Formula  Case  Method  Remark  Result
Q³ α-cristobalite SiO2(101) surface (4.9 SiOH nm⁻²)  band of the C-O stretch of CO bonded to Ru (the lower in wavenumber of 2 such; one mode per cell) at the reacting site after the step O-H* + RuCpEt(CO)2 → O-Ru(C5H5)(CO)2* + C2H6, A_cell = 1.6 nm²  r²SCAN+rVV10  such values missed their lab check in r2SCAN+rVV10; the product may have lower forms  harmonic vibrational wavenumber ν̃ 2035 cm-1; harmonic wavenumber with deuterium substituted for hydrogen 2035 cm-1
monoclinic hafnia  N–Sr complex (NO–SrHf), charge +2, spin 1/2, on the O site with 3 Hf at a mean 2.08 Å, about C1 symmetry, nucleus: Hf with 7 O at 2.05 to 2.25 Å and 1 N at 2.91 Å, 2.91 Å from the atom with the most spin  hybrid DFT (HSE06)  -  site spin magnetisation (Voronoi-cell integration) 0.006 electrons; s-orbital spin population in the atom's PAW sphere 0.001 electrons; atomic p spin population ρ_p (PAW sphere) 0.001 electrons; d contribution to the site's PAW-sphere spin magnetisation 0.004 electrons